First-principles data

[PBEsol+DMFT] cubic Co6Hf2B(111) (Fm-3m), 12.9 Å thick film: long-time d-shell moment in the paramagnet (maximum over sites) = 0.538 μ_B, maximum equal-time d-shell moment = 1.491 μ_B, quasiparticle mass enhancement = 1.786
[PBEsol+DMFT] hexagonal CuNi4La (P-6m2): long-time d-shell moment in the paramagnet (maximum over sites) = 0.171 μ_B, maximum equal-time d-shell moment = 1.019 μ_B
[PBEsol+DMFT] tetragonal Bi2FeO6 (P42/mnm): long-time d-shell moment in the paramagnet (maximum over sites) = 2.855 μ_B, maximum equal-time d-shell moment = 3.150 μ_B
[PBEsol+DMFT] orthorhombic Mn5B3 (Fmmm), neutral missing B atom (10-fold site), 32-atom supercell: long-time d-shell moment in the paramagnet (maximum over sites) = 1.344 μ_B, maximum equal-time d-shell moment = 2.364 μ_B
[PBEsol+DMFT] CsCl-type cobalt monosilicide (Pm-3m), substitutional Zn on the Co site, dopant: Zn, 6.25%: long-time d-shell moment in the paramagnet (maximum over sites) = 0.273 μ_B, maximum equal-time d-shell moment = 1.320 μ_B
[PBEsol+DMFT] WC-type molybdenum monophosphide: long-time d-shell moment in the paramagnet (maximum over sites) = 0.056 μ_B, maximum equal-time d-shell moment = 1.716 μ_B, quasiparticle mass enhancement = 1.090
[PBEsol+DMFT] L12 Pt3V, substitutional Re on the Pt site, 1/24 substitution: long-time d-shell moment in the paramagnet (maximum over sites) = 1.354 μ_B, maximum equal-time d-shell moment = 2.217 μ_B
[PBEsol+DMFT] CoBr2 (P-3m1), sheet, 4 layers: long-time d-shell moment in the paramagnet (maximum over sites) = 2.896 μ_B, maximum equal-time d-shell moment = 2.915 μ_B